Relaxed structures from a DFT study of Si on C's site near the interface of nitrided SiO2 on the polar faces of 4H-SiC

They can include metastable forms and reference structures, such as a clean host or a free molecule. Learned potentials proposed many of the starting structures, and made any amorphous part.

A periodic cell (C165H6N26O124Si245), relaxed in HSE06:
566
Lattice="10.6704 11.089 0 -11.524 11.089 0 -0.4669 -0.38 26.8402" pbc="T T T"
C -3.532 11.786 0.553
C 7.561 11.8 0.553
C 3.29 7.289 0.698
C 0.206 7.941 0.69
C -9.501 13.148 0.721
C 1.612 13.145 0.718
C -5.186 17.608 0.726
C 2.86 18.381 0.705
C -0.224 19.034 0.687
C -0.972 2.943 0.814
C -4.762 6.519 0.765
C -1.371 14.006 0.775
C 1.204 5.059 0.876
N -2.723 8.785 0.91
N 8.381 8.816 0.854
N -5.692 9.566 0.893
N 5.408 9.567 0.886
N -0.545 10.96 0.911
N 10.545 10.979 0.91
N -6.52 12.464 0.943
N 4.584 12.465 0.945
N -7.359 15.363 0.941
C 0.789 16.147 0.881
N -1.854 5.825 1.028
N -8.649 10.25 0.962
N 2.456 10.245 0.96
N -4.431 14.689 0.952
N 6.667 14.702 0.992
N 3.768 15.373 0.996
N -2.27 16.911 0.99
Si -6.072 7.855 1.304
Si 5.029 7.854 1.294
Si 1.994 8.546 1.344
Si -1.048 9.282 1.31
Si -3.993 10.006 1.273
Si 7.107 10.019 1.257
Si -1.784 12.213 1.312
Si 9.302 12.229 1.322
Si -3.467 18.192 1.348
Si 1.563 19.639 1.346
Si -1.477 20.388 1.296
Si 0.76 3.332 1.438
Si -2.325 4.139 1.45
Si 2.935 5.513 1.426
Si -3.054 7.078 1.422
Si -6.96 10.758 1.384
Si 4.143 10.757 1.382
Si -9.949 11.416 1.372
Si 1.157 11.408 1.371
Si -4.843 12.989 1.359
Si 6.256 12.996 1.366
Si -7.775 13.675 1.367
Si 3.337 13.676 1.38
Si 0.346 14.414 1.428
Si -2.729 15.203 1.38
Si -5.709 15.855 1.383
Si 2.519 16.606 1.443
Si -0.166 6.248 1.481
Si 5.414 15.87 1.454
Si -0.59 17.337 1.477
C -6.107 7.775 3.215
C 4.996 7.772 3.212
C 1.994 8.493 3.239
C -0.968 9.233 3.22
C -3.968 10.03 3.2
C 7.132 10.04 3.186
C -1.832 12.214 3.215
C 9.256 12.229 3.224
C -2.662 15.145 3.228
C -5.71 15.907 3.23
C -3.535 18.192 3.202
C 1.562 19.586 3.241
C -1.398 20.337 3.209
C 0.741 3.334 3.303
C -2.269 4.091 3.314
C 2.873 5.561 3.295
C -0.125 6.286 3.329
C -3.123 7.059 3.293
C -6.957 10.735 3.267
C 4.145 10.732 3.265
C -9.949 11.472 3.258
C 1.157 11.463 3.259
C -4.813 12.948 3.253
C 6.285 12.951 3.254
C -7.82 13.681 3.261
C 3.291 13.678 3.272
C 0.327 14.414 3.295
C 5.427 15.921 3.317
C 2.454 16.653 3.309
C -0.553 17.375 3.331
Si -3.967 16.425 3.655
Si 0.297 1.607 3.894
Si 2.447 3.829 3.918
Si -0.554 4.561 3.933
Si -3.544 5.332 3.934
Si 4.574 6.057 3.901
Si 1.584 6.785 3.914
Si -1.412 7.536 3.916
Si -4.402 8.3 3.872
Si 6.705 8.311 3.855
Si -7.391 9.007 3.876
Si 3.711 9.004 3.874
Si 0.724 9.735 3.881
Si -2.255 10.48 3.852
Si 8.839 10.494 3.85
Si -5.248 11.231 3.889
Si 5.851 11.237 3.886
Si -8.242 11.96 3.899
Si 2.863 11.957 3.902
Si -0.121 12.687 3.89
Si -3.107 13.435 3.884
Si 7.98 13.446 3.901
Si -6.108 14.181 3.893
Si 5.002 14.182 3.909
Si 2.032 14.914 3.92
Si -0.972 15.639 3.918
Si 4.154 17.155 3.918
Si 1.16 17.876 3.918
Si -1.838 18.64 3.9
Si 0.294 20.833 3.879
C 0.298 1.61 5.785
C 2.433 3.832 5.803
C -0.555 4.568 5.811
C -3.544 5.328 5.812
C 4.502 6.077 5.795
C 1.556 6.797 5.804
C -1.419 7.53 5.8
C -4.408 8.282 5.778
C 6.677 8.362 5.77
C -7.388 9.004 5.781
C 3.708 9.005 5.78
C 0.728 9.731 5.779
C -2.253 10.448 5.758
C 8.838 10.495 5.759
C -5.249 11.223 5.788
C 5.841 11.259 5.787
C -8.25 11.948 5.792
C 2.867 11.961 5.795
C -0.116 12.684 5.783
C -3.084 13.362 5.783
C 7.985 13.447 5.792
C -6.149 14.13 5.788
C 5.012 14.192 5.796
C 2.051 14.916 5.803
C -0.897 15.632 5.802
Si -3.969 16.417 5.813
C 4.153 17.157 5.802
C 1.163 17.881 5.806
C -1.789 18.686 5.793
C 0.314 20.841 5.776
Si 0.726 3.335 6.414
Si -2.269 4.088 6.412
Si 2.825 5.571 6.42
Si -0.145 6.303 6.415
Si -3.125 7.051 6.423
Si -6.106 7.786 6.422
Si 4.992 7.786 6.419
Si 2.005 8.511 6.426
Si -0.976 9.241 6.415
Si -3.968 9.994 6.409
Si 7.119 10.051 6.411
Si -6.959 10.728 6.415
Si 4.143 10.731 6.416
Si -9.945 11.462 6.403
Si 1.162 11.451 6.402
Si -1.815 12.149 6.397
Si 9.263 12.209 6.399
Si -4.818 12.945 6.417
Si 6.28 12.966 6.422
Si -7.833 13.66 6.415
Si 3.318 13.685 6.416
Si 0.359 14.405 6.413
Si 5.423 15.919 6.427
Si 2.453 16.652 6.418
Si -0.553 17.394 6.41
Si 1.581 19.605 6.425
Si -1.379 20.385 6.415
Si -2.511 14.997 6.492
Si -5.913 15.841 6.518
Si -3.488 18.386 6.516
C -1.408 1.109 8.279
C 0.731 3.338 8.297
C -2.273 4.093 8.284
C -5.251 4.825 8.314
C 2.865 5.561 8.303
C -0.14 6.309 8.292
C -3.12 7.047 8.315
C -6.107 7.78 8.313
C 4.993 7.778 8.312
C -9.093 8.513 8.323
C 2.006 8.509 8.324
C -0.976 9.255 8.309
C -3.97 9.995 8.303
C 7.128 10.009 8.31
C -6.96 10.729 8.312
C 4.142 10.727 8.314
C 1.162 11.449 8.283
C -9.942 11.456 8.284
C -1.826 12.181 8.281
C -4.818 12.952 8.307
C 6.28 12.959 8.312
C -7.802 13.69 8.299
C 3.313 13.691 8.294
C 0.321 14.417 8.299
C -2.664 15.147 8.345
C 2.451 16.651 8.296
C -0.561 17.399 8.288
C -1.402 20.362 8.315
C -5.722 15.898 8.383
C -3.532 18.182 8.385
Si -1.008 2.842 8.87
Si -3.968 3.598 8.939
Si 1.153 5.097 8.897
Si -1.834 5.807 8.936
Si -4.828 6.55 8.946
Si -2.685 8.772 8.94
Si -5.678 9.497 8.946
Si 5.423 9.498 8.95
Si -11.639 10.992 8.943
Si -0.537 10.974 8.94
Si -3.535 11.716 8.935
Si 7.559 11.729 8.941
Si -6.53 12.457 8.941
Si 4.574 12.455 8.942
Si -9.496 13.166 8.894
Si 1.618 13.161 8.892
Si -1.408 13.902 8.907
Si -4.394 14.676 8.946
Si 0.738 16.182 8.89
Si -2.249 16.896 8.943
Si 4.112 4.319 8.994
Si 6.268 6.552 8.957
Si -7.811 7.28 8.957
Si 3.286 7.277 8.96
Si 0.292 8.018 8.955
Si 8.42 8.806 8.985
Si -8.669 10.237 8.956
Si 2.433 10.232 8.957
Si 3.718 15.416 8.95
Si -0.136 19.115 8.954
C -1.014 2.838 10.717
C -1.425 13.91 10.743
C -3.96 3.602 10.832
C 1.16 5.11 10.756
C -1.828 5.803 10.836
C -4.824 6.547 10.84
C -2.683 8.781 10.833
C -5.684 9.486 10.846
C -11.632 10.998 10.846
C -0.532 10.987 10.844
C -3.534 11.724 10.833
C 7.561 11.729 10.837
C -6.533 12.458 10.836
C 4.568 12.455 10.836
C -9.481 13.156 10.754
C 1.625 13.153 10.752
C -4.385 14.686 10.838
C 0.738 16.196 10.751
C -2.251 16.89 10.842
C -7.819 7.271 10.863
C 3.28 7.268 10.867
C 0.279 8.016 10.862
C 8.419 8.799 10.865
C 5.416 9.484 10.851
C -8.675 10.231 10.867
C 2.426 10.227 10.867
C -7.394 15.415 10.888
C 3.72 15.418 10.858
C -5.249 17.636 10.85
C -0.15 19.109 10.863
Si 0.729 3.336 11.147
Si 0.315 14.421 11.153
Si -1.389 1.149 11.441
Si -2.233 4.067 11.439
Si -3.109 7.05 11.435
Si -1.811 12.225 11.447
Si -4.824 12.963 11.443
Si 6.272 12.967 11.443
Si -2.654 15.15 11.443
Si -3.532 18.143 11.442
Si -5.234 4.825 11.479
Si 2.835 5.543 11.505
Si -0.124 6.277 11.492
Si -6.113 7.754 11.492
Si 4.985 7.753 11.5
Si -9.114 8.496 11.486
Si 1.984 8.495 11.488
Si -0.979 9.279 11.476
Si -3.979 10.001 11.453
Si 7.117 10.01 11.467
Si -6.959 10.728 11.461
Si 4.141 10.727 11.463
Si -9.935 11.486 11.508
Si 1.166 11.482 11.506
Si -7.826 13.686 11.476
Si 3.281 13.69 11.464
Si -5.662 15.911 11.486
Si 2.417 16.631 11.491
Si -0.547 17.366 11.493
Si -1.402 20.378 11.49
C 0.733 3.33 12.87
C 0.314 14.421 12.874
C -1.371 1.175 13.338
C -3.1 7.062 13.298
C -3.99 10.012 13.338
C 7.106 10.015 13.349
C -1.795 12.258 13.342
C -4.841 12.975 13.311
C 6.256 12.978 13.311
C -3.525 18.151 13.305
C -2.195 4.053 13.355
C -5.192 4.835 13.392
C 2.819 5.505 13.438
C -0.131 6.253 13.444
C -6.13 7.723 13.412
C 4.966 7.723 13.42
C -9.131 8.486 13.371
C 1.965 8.486 13.372
C -0.987 9.313 13.384
C -6.962 10.713 13.351
C 4.136 10.714 13.353
C -7.839 13.7 13.38
C 3.262 13.704 13.371
C -2.619 15.139 13.36
C -5.619 15.922 13.399
C 2.398 16.593 13.428
C -0.554 17.342 13.444
C -1.41 20.407 13.395
C -9.933 11.508 13.495
C 1.165 11.507 13.492
Si 0.357 1.842 13.893
Si -2.692 2.361 13.925
Si 2.208 3.737 13.889
Si -0.375 4.384 13.896
Si -3.433 5.335 13.92
Si -7.415 8.984 13.925
Si 3.68 8.985 13.93
Si -2.297 10.554 13.946
Si 8.801 10.559 13.949
Si -5.271 11.252 13.943
Si 5.825 11.256 13.948
Si -0.067 12.931 13.894
Si -3.117 13.447 13.925
Si 1.787 14.827 13.888
Si -0.798 15.472 13.898
Si -3.857 16.422 13.925
Si -1.422 7.585 13.955
Si -4.4 8.267 13.964
Si 6.698 8.267 13.972
Si -8.191 11.978 14.009
Si 2.907 11.981 14.004
Si -6.103 14.218 13.993
Si 4.994 14.22 13.989
Si -1.845 18.675 13.959
Si -6.546 5.964 14.053
Si 4.55 5.963 14.06
Si 1.562 6.737 14.087
Si -10.378 9.745 14.071
Si 0.715 9.746 14.066
Si 1.14 17.823 14.082
C 0.731 3.301 15.183
C 0.31 14.389 15.185
H -4.387 8.263 15.444
O -3.139 5.46 15.532
H 6.713 8.262 15.452
O -7.61 8.94 15.547
O -3.558 16.547 15.536
O -2.712 2.197 15.563
O 3.478 8.947 15.551
O -2.554 10.737 15.578
O 8.546 10.747 15.582
O -7.884 12.057 15.631
O 3.212 12.065 15.627
O -3.136 13.279 15.563
O 4.548 5.674 15.699
N -1.594 7.783 15.666
N -5.227 11.503 15.685
N 5.869 11.51 15.688
N 4.944 14.2 15.75
O 4.122 16.767 15.693
N -2.013 18.87 15.671
N 0.729 9.434 15.81
N -6.15 14.194 15.753
N 0.315 20.517 15.814
N 1.627 6.806 15.865
N 1.208 17.886 15.859
Si -3.606 11.844 16.187
Si 7.49 11.852 16.189
H 0.713 3.273 16.27
Si -8.964 8.438 16.285
Si 2.122 8.449 16.288
Si -6.469 12.556 16.29
Si 4.626 12.563 16.289
H 0.292 14.359 16.273
Si -2.109 6.327 16.427
Si -2.526 17.412 16.43
O -0.739 5.453 16.696
Si -0.624 8.782 16.693
Si -6.508 15.585 16.735
Si 4.585 15.589 16.732
O -1.156 16.537 16.696
Si -1.037 19.866 16.696
Si 0.606 6.268 17.177
Si 0.19 17.349 17.176
O -4.973 5.179 17.707
O -2.876 6.775 17.746
O 0.024 7.693 17.72
O -5.395 16.267 17.708
O -0.392 18.774 17.72
O -8.509 8.431 17.812
O 2.572 8.459 17.816
O -1.325 9.701 17.823
O -3.615 11.958 17.765
O 7.482 11.964 17.768
O -7.594 15.021 17.842
O 3.498 15.025 17.838
O -3.291 17.857 17.751
O -1.731 20.79 17.826
O -6.621 12.605 17.905
O 4.474 12.613 17.904
Si -4.219 6.348 18.522
Si -4.637 17.435 18.522
O 1.151 5.666 18.604
O 0.737 16.749 18.603
O -5.137 7.67 18.699
O 5.976 7.674 18.697
O 0.271 0.671 18.837
O -0.127 11.74 18.814
Si -7.526 13.673 18.752
Si 3.573 13.682 18.755
O -9.01 13.078 18.954
O 2.093 13.083 18.971
Si -1.076 10.481 19.21
Si -1.509 21.568 19.218
Si -8.635 8.86 19.346
O -5.055 10.331 19.315
O 6.024 10.339 19.312
Si -3.898 11.47 19.267
Si 7.193 11.467 19.266
Si 2.469 8.862 19.359
O -9.04 10.423 19.364
O 2.09 10.431 19.411
Si -9.806 11.836 19.566
Si 1.301 11.836 19.576
Si -5.565 8.838 19.737
Si 5.54 8.836 19.737
O 8.567 10.823 19.768
O -2.51 10.859 19.776
O -3.652 5.806 19.926
O -4.075 16.89 19.927
Si 0.679 6.383 20.022
O -7.155 8.789 19.974
O 3.952 8.76 19.977
Si 0.261 17.465 20.021
O -0.957 6.216 20.12
O 1.43 7.841 20.084
O -4.117 12.812 20.133
O 6.994 12.809 20.137
O -1.373 17.287 20.115
O 1.003 18.928 20.079
O -6.906 13.87 20.221
O 4.202 13.886 20.22
O -0.374 9.826 20.555
O -0.804 20.921 20.566
Si -2.29 5.51 20.747
Si -2.711 16.593 20.745
O -2.166 3.883 20.847
O -2.601 14.966 20.856
O -4.897 8.454 21.148
O 6.225 8.466 21.143
O -10.097 11.966 21.166
O 0.973 11.975 21.169
Si -3.174 2.703 21.331
Si -3.611 13.786 21.333
O 1.184 5.667 21.389
O 0.771 16.759 21.392
Si -6.399 13.69 21.74
Si 4.71 13.705 21.738
Si -10.883 10.695 21.83
Si 0.205 10.689 21.825
O -4.982 14.46 21.892
O 6.128 14.474 21.886
O -3.492 10.41 22.149
O -2.53 6.108 22.219
O 7.63 10.415 22.161
O -6.087 12.155 22.17
O 5.023 12.169 22.166
O -2.941 17.205 22.212
O -2.45 1.838 22.495
Si -4.489 9.202 22.502
Si 6.628 9.207 22.501
O -2.883 12.913 22.49
O -7.541 14.196 22.747
O -0.561 0.073 22.777
O -9.833 9.929 22.798
O 1.264 9.93 22.789
O -1.003 11.133 22.773
O 3.576 14.215 22.752
Si 1.284 5.776 22.992
Si -2.559 11.408 22.995
Si 8.552 11.425 23.005
Si 0.872 16.867 22.996
O -5.764 9.813 23.272
O 5.348 9.82 23.262
O -3.749 8.15 23.43
O 7.359 8.15 23.433
O 1.835 4.365 23.518
Si -3.363 6.599 23.49
O 2.324 6.918 23.452
Si 4.871 11.329 23.54
O 1.42 15.455 23.526
Si -3.783 17.686 23.481
O 1.917 18.004 23.459
Si -6.235 11.324 23.55
O -4.697 5.705 23.686
O -0.1 6.106 23.746
O -5.122 16.794 23.653
O -0.513 17.201 23.747
O -7.793 11.301 23.891
O 3.31 11.3 23.864
Si 3.181 3.658 24.023
Si 2.77 14.754 24.031
Si 2.043 10.361 24.148
Si -9.063 10.363 24.162
O 4.577 7.318 24.643
O -2.913 11.089 24.559
O 8.196 11.113 24.569
O -6.514 7.322 24.689
O 4.196 4.684 24.753
Si -5.804 5.871 24.838
Si 5.287 5.869 24.797
O -2.455 6.539 24.805
Si -8.109 7.525 24.799
Si 2.986 7.524 24.783
O -5.379 11.96 24.79
O 5.717 11.961 24.788
O 3.772 15.778 24.778
O -2.88 17.604 24.799
O -8.547 9.054 24.93
O 2.561 9.055 24.918
Si -0.972 6.049 25.106
O -10.016 11.231 25.127
O 1.103 11.225 25.127
O -8.885 13.632 25.061
O 2.239 13.629 25.065
Si -1.393 17.127 25.102
O -0.055 2.171 25.225
O -0.449 13.251 25.189
O -3.229 13.44 25.343
O -2.824 2.37 25.362
O -1.125 4.473 25.485
Si -3.915 11.948 25.515
Si 7.178 11.96 25.519
O -1.53 15.545 25.466
Si 1.422 1.66 25.684
Si 1.02 12.744 25.679
Si -1.364 2.915 25.838
Si -1.762 13.981 25.806
O 2.556 6.718 26.131
O -0.293 7.137 26.137
O 2.118 17.806 26.141
O -0.724 18.221 26.136
O -4.993 5.88 26.226
O -5.423 16.979 26.184
H 0.773 4.681 26.627
H 0.363 15.777 26.632
